DFT results

r2SCAN predicts that Sn2Te5 [C2/m] has a density ρ of 5.63 g/cm^3, a formation energy with respect to competing phases of 60 meV per atom and an E_coh of 2.65 eV/atom.
G0W0 with the Bethe-Salpeter equation (from r²SCAN) gives orthorhombic CaGeO3 perovskite a lowest G₀W₀-BSE excitation energy at Q = 0 of 4.27 eV and a computed exciton binding energy Eb accounted for in the optical band gap of 0.33 eV.